According to r²SCAN, a Ga atom (bonded to 4 O; 3.20 Å from the defect) at an O vacancy holding two H (charge 0; as two H on metals; the missing O was bonded to 2 In, 1 Ga and 1 Zn; nearest metals Zn at 2.0 Å, Ga at 2.4 Å, In at 2.5 Å, In at 2.5 Å and Ga at 3.3 Å) in reduced-density amorphous InGaZnO<sub>4</sub> (ρ = 4.75 g cm⁻³) (remark: such values missed their lab check; a learned potential made the glass) has a quadrupole coupling C_Q of ⁷¹Ga of -18.7 MHz and a field-gradient asymmetry η of 0.14. At the rev-vdW-DF2//r2SCAN+rVV10 level, the reaction O-H* + SiCl4 → O-SiCl3* + HCl (first ligand exchange) on α-cristobalite SiO<sub>2</sub>(101) with 4.9 single Si-OH groups per nm² (1.63 nm² surface cell) (remark: not checked against measurements) shows an adsorption energy before reaction (negative if bound) of -0.35 eV, a reaction energy (from the separated reactants to the separated products) of -0.41 eV, a reaction energy (from the separated reactants to the adsorbed products, before desorption) of -0.82 eV and a desorption energy of the gaseous product of 0.41 eV.